Simulation summary

With r2SCAN meta-GGA, we obtain for Sn on Ga's site with added H near the interface of amorphous HfO2 on amorphous InGa3Zn2O8 (6.3 Å into the amorphous InGa3Zn2O8 from interface 1) (remark: one site in one model; not checked against measurements) a binding energy (positive if bound) relative to interstitial H 4.9 Å into the amorphous InGa3Zn2O8 (Fermi level at the VBM of amorphous InGa3Zn2O8) of -0.28 eV, a binding energy (positive if bound) relative to interstitial H 4.9 Å into the amorphous InGa3Zn2O8 (Fermi level at mid-gap of amorphous InGa3Zn2O8) of -0.28 eV and a binding energy (positive if bound) relative to interstitial H 4.9 Å into the amorphous InGa3Zn2O8 (Fermi level at the CBM of amorphous InGa3Zn2O8) of -0.28 eV.